crystal, symmetry, functional, theoretical density [g/cm³], decomposition energy (negative if stable) [meV atom⁻¹], cohesive energy [eV/atom], electronic DOS g(E_F) [per eV per atom]
Y4CI5, C2/m, r2SCAN+rVV10, 5.45, -12, 4.54, 0.43